Crystal; Symmetry; System; Functional; Calculated bandgap [eV]
In4Al2P3As3; Pmm2; -3% biaxial strain in the (001) plane; HSE06@PBE; 1.4